Calculated properties

At the RPBE on rescaled r2SCAN geometries level, the point defect Sᵢ in TiSi₂ [Cmcm] (in equilibrium with H₂S and H₂ at 1 bar each, compound phases excluded) (remark: not checked against measurements) shows a log10 of the solubility in S atoms per host atom (100 °C) of -69.4, a log10 of the solubility in S atoms per host atom (400 °C) of -39.6 and a log10 of the solubility in S atoms per host atom (800 °C) of -25.7.
At the r2SCAN meta-GGA level, interstitial S in Ni2Si [Pnma] (under 1 bar of S2, if no compound forms) (remark: not checked against measurements; the small cell strains the interstitial, raising its energy) shows a log10 of the solubility in S atoms per host atom (100 °C) of -57.8, a log10 of the solubility in S atoms per host atom (400 °C) of -34.4 and a log10 of the solubility in S atoms per host atom (800 °C) of -23.4.
According to PBEsol on rescaled r2SCAN geometries, the point defect Sᵢ in Ti₂N [P4₂/mnm] (S kicks out one N and occupies its site, S₂ partial pressure of 1 bar, neglecting compound formation) (remark: not checked against measurements; the lowest interstitial has a host atom off its site, which may take a high barrier to reach; in the undisturbed crystal it would dissolve less, bind to vacancies more strongly and perhaps move faster; beyond the dilute limit, so only a formal value) has a log10 of the solubility in S atoms per host atom (100 °C) of 8.3, a log10 of the solubility in S atoms per host atom (400 °C) of 2.4 and a log10 of the solubility in S atoms per host atom (800 °C) of -0.3.
At the r2SCAN+rVV10 on rescaled r2SCAN geometries level, the point defect Sᵢ in MoSi₂ [I4/mmm] (in equilibrium with S₂ at 1 bar, compound phases excluded) (remark: not checked against measurements) shows a log10 of the solubility in S atoms per host atom (100 °C) of -82.7, a log10 of the solubility in S atoms per host atom (400 °C) of -48.0 and a log10 of the solubility in S atoms per host atom (800 °C) of -31.8.
At the r2SCAN+rVV10 on rescaled r2SCAN geometries level, one sulfur atom captured by a single vacancy in Ta [P4₂/mnm] (the lowest of the inequivalent Ta sites, equilibrium vacancy concentration, 1 bar each of H₂S and H₂, compound formation suppressed) (remark: not checked against measurements; beyond the dilute limit, so only a formal value) shows a log10 of the solubility in S atoms per host atom (100 °C) of 5.2, a log10 of the solubility in S atoms per host atom (400 °C) of 1.5 and a log10 of the solubility in S atoms per host atom (800 °C) of -0.1.